With r²SCAN+U, scaled to measurement, we obtain for NaRa₃SbO₆ [R3̄c] (ion: Mn4+) a r2SCAN+U ²E → ⁴A₂ transition energy of Mn⁴⁺ of 1.88 eV.